Simulation summary

Crystal & Case & Theory & Remark & Result \\
\hline
antipolar orthorhombic (Pbca) Hf0.5Zr0.5O2 with Y on 6.25% of the cation sites and compensating vacancies on 1.56% of the O sites & clamped to the polar phase's (001) plane at 0% biaxial strain, in its own lowest orientation, one quasi-random Hf15Zr15Y2O63 cell & r2SCAN+rVV10 & - & volume/cation 33.79 Å³; σ$_{in}$-plane, mean (+ tensile, − compressive) 1.6 GPa \\
calcium and silicon co-doped AlN, hexagonal BN-like polymorph with planarity enforced, 16.7% and 16.7% of cation sites respectively & zero stress, one Al$_{32}$Ca$_8$Si$_8$N$_{48}$ special quasirandom structure (SQS) & r2SCAN+rVV10 & - & volume/cation 21.05 Å³; c/a lattice parameter ratio 1.273 \\
HfO$_2$:(La,W) in the polar Pca2₁ phase, on 12.5% and 6.25% of cation sites respectively & zero stress, one Hf$_{26}$La$_4$W$_2$O$_{64}$ special quasirandom structure (SQS) & r2SCAN+rVV10 & - & volume/cation 34.77 Å³; average polar anion displacement relative to the fluorite structure 0.257 Å \\
tetragonal P42/nmc HfO$_2$ with La and Nb substituting 3.12% and 3.12% of the cations, respectively & zero stress, one Hf$_{30}$LaNbO$_{64}$ special quasirandom structure (SQS) & r2SCAN+rVV10 & the tetragonal cell is distorted, and is tetragonal only on average & volume/cation 33.66 Å³ \\
gadolinium-doped wurtzite AlN (8.33% of cation sites) & (0001) film, in-plane biaxial strain +2%, a single quasi-random Al$_{44}$Gd$_4$N$_{48}$ configuration, best (lowest) unconstrained path found for reversing P in 48 f.u. & r2SCAN+rVV10 & 4f levels left out & volume per cation at the transition state 22.66 Å³; c/a ratio at the transition state 1.550; calculated band gap E$_g$ (at the transition state) 3.61 eV \\
gallium-doped wurtzite Al$_{0.67}$Sc$_{0.33}$N (16.7% of cation sites) & (0001) film, in-plane biaxial strain -2%, a single quasi-random Al$_{24}$Sc$_{16}$Ga$_8$N$_{48}$ configuration, best (lowest) unconstrained path found for reversing P in 48 f.u. & r2SCAN+rVV10 & - & volume per cation at the transition state 23.49 Å³; c/a ratio at the transition state 1.649; calculated band gap E$_g$ (at the transition state) 3.51 eV \\
AlN (wurtzite), Ca content 12.5% and Hf content 12.5% of cation sites & zero stress, one Al$_{36}$Ca$_6$Hf$_6$N$_{48}$ special quasirandom structure (SQS) & r2SCAN+rVV10 & - & volume/cation 23.31 Å³; c/a lattice parameter ratio 1.558; mean wurtzite internal parameter u 0.3896 \\
polar orthorhombic (Pca21) ZrO2 with Fe on 12.5% of the cation sites and compensating vacancies on 3.12% of the O sites & stress-free, one quasi-random Zr28Fe4O62 cell & r2SCAN+rVV10 & - & volume/cation 33.70 Å³; average polar anion displacement relative to the fluorite structure 0.206 Å; N↑ − N↓ spin moment per cell, starting from parallel spins 20 Bohr magnetons \\